Simulation summary

Formula & Symmetry & Case & Method & Distance from the Fe atom to its nearest neighbour, N (charge -2) [Å] & Displacement of the Fe atom from the lattice site (charge -2) [Å] \\
\hline
Si2CN4 & Aea2 & Fe on Si's site & HSE06 & 1.95 & 0.26 \\